Simulation summary

When a (10-11)-oriented surface of Ti4C [R-3m] (5.1 Å thick) is calculated with PBEsol, the density of states within about 0.2 eV of the Fermi level is 1.289 states/eV per atom.
We ran r2SCAN on AgCu [P4/mmm] and found that its density of states within about 0.2 eV of the Fermi level is 0.272 states/eV per atom.
When Sc4GaC2Sb [P-6m2] is calculated with vdW-DF3-opt2, the density of states within about 0.2 eV of the Fermi level is 0.352 states/eV per atom.
When a (100) slab of tin arsenide (thickness ≈ 8 Å) is calculated with HSE06, the density of states within about 0.2 eV of the Fermi level is 0.283 states/eV per atom.
We ran vdW-DF3-opt2 on the (10-10) surface of Y3RhAl3Sn2 [P-62m] (6.2 Å film) and found that its density of states within about 0.2 eV of the Fermi level is 0.769 states/eV per atom.
When FeCo4Ni [P3m1] is calculated with r2SCAN, the density of states within about 0.2 eV of the Fermi level is 0.755 states/eV per atom, the spin polarisation near the Fermi level is -66.22 % and the largest spin moment on one atom is 2.815 μB.
We ran optB88-vdW on Zr2Sn [I4/mcm] and found that its density of states within about 0.2 eV of the Fermi level is 0.534 states/eV per atom.
We ran r2SCAN+SOC on the (110) surface of Ca3Pd2Ag [P4/mmm] (5.0 Å film) and found that its density of states within about 0.2 eV of the Fermi level is 0.405 states/eV per atom.
We ran HSE06 on a (100)-oriented surface of HfNbAg [P4/nmm] (8.5 Å thick) and found that its density of states within about 0.2 eV of the Fermi level is 0.636 states/eV per atom.
When the (110) surface of AuAg4Zn4 [I4/mmm] (12.4 Å film) is calculated with r2SCAN, the density of states within about 0.2 eV of the Fermi level is 0.256 states/eV per atom.
We ran PBEsol on Mn2ZrGe2 [I4/mmm] and found that its density of states within about 0.2 eV of the Fermi level is 0.446 states/eV per atom, its spin polarisation near the Fermi level is 8.12 %, its shear modulus (Hill average) is 70.48 GPa, its Young's modulus (Hill average) is 184.4 GPa, its elastic constant C11 is 210.0 GPa and its elastic constant C12 is 159.1 GPa.
We ran vdW-DF-C09 on a (100)-oriented surface of LaIrSbO [P4/nmm] (10.5 Å thick) and found that its density of states within about 0.2 eV of the Fermi level is 0.295 states/eV per atom.
We ran LDA on a (110)-oriented surface of IrRhZnSn [F-43m] (8.8 Å thick) and found that its density of states within about 0.2 eV of the Fermi level is 0.579 states/eV per atom.
We ran HSE06 on a (0001)-oriented surface of TaRu3 [R-3m] (21.9 Å thick) and found that its density of states within about 0.2 eV of the Fermi level is 0.788 states/eV per atom.
We ran vdW-DF3-opt1 on the (001) surface of MoNi2 [I4/mmm] (16.1 Å film) and found that its density of states within about 0.2 eV of the Fermi level is 1.033 states/eV per atom.
When Ir2B3 [P63/mmc] is calculated with HSE06, the density of states within about 0.2 eV of the Fermi level is 0.177 states/eV per atom.
When MgScZr [I4mm] is calculated with r2SCAN, the density of states within about 0.2 eV of the Fermi level is 0.787 states/eV per atom and the mean Fermi velocity is 2.659 10⁵ m/s.
We ran GAM on a (001)-oriented surface of tetratantalum hafnium pentacarbide [I4/mmm] (11.2 Å thick) and found that its density of states within about 0.2 eV of the Fermi level is 0.468 states/eV per atom.
We ran SOGGA on a (11-20) slab of Pt2Zn4AlSi (roughly 10 angstroms thick, using the ordered phase's crystallographic axes) (remark: doubtful) and found that its density of states within about 0.2 eV of the Fermi level is 0.270 states/eV per atom.
We ran r2SCAN+D4+SOC on In2SbSe [P4/mmm] and found that its density of states within about 0.2 eV of the Fermi level is 0.301 states/eV per atom and its mean Fermi velocity is 9.754 10⁵ m/s.
When a (100)-oriented surface of LaPd2Ga2 [P4/nmm] (8.8 Å thick) is calculated with WC, the density of states within about 0.2 eV of the Fermi level is 0.713 states/eV per atom.
We ran r2SCAN on a (10-10)-oriented surface of Ca3Mg3In2Ga [P-62m] (20.6 Å thick) (remark: doubtful) and found that its density of states within about 0.2 eV of the Fermi level is 0.541 states/eV per atom.
We ran MVS on MgRuNiAl [F-43m] and found that its density of states within about 0.2 eV of the Fermi level is 0.387 states/eV per atom and its mean Fermi velocity is 5.844 10⁵ m/s.
When LaPdAuSn2 [P21/m] is calculated with r2SCAN+D3(BJ)-ATM, the density of states within about 0.2 eV of the Fermi level is 0.396 states/eV per atom.